rhombohedral europium silver antimonide (EuAg4Sb2) (#166)
functional: DFT-PBEsol
remark: doubtful
D(E) averaged from about 0.2 eV below to about 0.2 eV above E$_F$: 0.702 states/eV per atom